Simulation summary

## monoclinic ZrO2 (P21/c), Be on Zr's site
r²SCAN results
remark: this charge state isn't settled
displacement of the Be atom from the lattice site (charge +2): 1.10 Å